{"formula": "freestanding (112)-oriented tetragonal ZrO2 (P42/nmc) thin film with a thickness of 8 cation layers", "case": "top and bottom surfaces each with 4 H2O added per 37 Å², Miller indices of the 3.6 × 3.6 × 5.2 Å cell", "xc": "one-shot HSE06 on r2SCAN+rVV10 orbitals and geometries", "remark": "the same calculation in r2SCAN+rVV10 missed its lab check; the bare film is only metastable; it may have no barrier to the lower form; only metastable", "energy change from the bare film (per H2O taken up, negative if favorable) [eV]": -1.111}
{"formula": "free-standing (001) slab of polar orthorhombic (Pca21) Hf0.5Zr0.5O2 with 8 cation layers", "case": "c-axis polarization, alternating hafnium and zirconium planes, uptake of 1 OH⁻ per 26 Å² on the positive face and as many H⁺ on the negative face", "xc": "PBEsol on r2SCAN+rVV10 geometries", "remark": "not checked against measurements; rough, as the bare film leaves this phase", "energy change from the bare film (per pair of charges put on the faces, taking up H2O, negative if favorable) [eV]": -0.649}